Computed values

At the DFT-r2SCAN level, Mg2RhSi [P63/mmc] shows a Rh 4d orbital occupancy per atom of 8.7, a normalized first moment of the occupied Rh 4d projected density of states about E_F of -2.94 eV, a Si 3p orbital occupancy per atom of 3.5 and a normalized first moment of the occupied Si 3p projected density of states about E_F of -3.34 eV.